Computed values

With r2SCAN+U, we obtain for the magnesium vanadium oxide Mg₅V₃O₈ (No. 38) a shear modulus of 122 GPa and an elastic modulus of 297 GPa.

Calculations on the strontium manganese oxide Sr₃MnO₄ (No. 47) with r2SCAN meta-GGA yield a heat of formation of -2.74 eV atom⁻¹.

With r2SCAN+rVV10, we obtain for the niobium ruthenium sulfide NbRuS₄ (No. 62) a D_calc of 5.18 g/cm³, an energy relative to competing phases of 191 meV/atom, an E_coh per atom of 5.09 eV atom⁻¹ and a DOS(E_F) of 0.56 per eV per atom.

Calculations on the nickel zirconium tungsten nitride NiZrWN₄ (No. 62) with r2SCAN meta-GGA yield a volume of 11.9 A^3/atom.

With r2SCAN+U, we obtain for the copper cadmium osmium oxide CuCd₃Os₄O₁₄ (No. 5) (remark: the magnetic order is undecided) a highest magnetic moment on any atom of 1.14 μB, a μ_0M of 0.04 T and a magnitude of the spin polarisation P at the Fermi energy of 49 %.

With r2SCAN meta-GGA, we obtain for intermetallic Ta₂RhZn (No. 123) a volume of 15.8 A^3/atom.

Calculations on intermetallic Co₃Rh₅ (No. 187) with r2SCAN meta-GGA yield a shear modulus of 119 GPa and an elastic modulus of 307 GPa.

With r2SCAN meta-GGA, we obtain for the yttrium molybdenum nitride YMo₂N₅ (No. 55) a D_calc of 5.83 g/cm³, an energy relative to competing phases of 164 meV/atom and an E_coh per atom of 5.61 eV atom⁻¹.

With r2SCAN+rVV10, we obtain for the calcium vanadium oxide CaV₂O₆ (No. 64) a heat of formation of -2.85 eV atom⁻¹. Measurements on CaV2O6 (C2/m) find a formation enthalpy of -2335.5 kJ/mol (298 K).

Calculations on the calcium nickel indium oxide CaNiIn₂O₅ (No. 10) with r2SCAN+U yield a volume of 12.0 A^3/atom.

With r2SCAN+rVV10, we obtain for BTe (No. 164) a D_calc of 5.44 g/cm³ and an E_coh per atom of 4.27 eV atom⁻¹.

With r2SCAN+rVV10, we obtain for the (2 1̄ 0) surface plane of sodium magnesium tungsten oxide Na₄MgWO₆ (No. 2) a surface energy γ of 0.96 J m⁻².